Q: What does LDA give for ordered Ca3P0.5As1.5 (R-3m)?
A: The hole effective mass (harmonic mean over directions) is 0.622 m_e.

Task: estimate the PET-OMAD-S (machine-learned potential) result for NiSi2 (Fm-3m) (-2.4% uniaxial strain along [001]).
Answer: E(ε) − E(0) 2.974 meV per atom and stress along the uniaxial loading direction (positive for tension) -3.052 GPa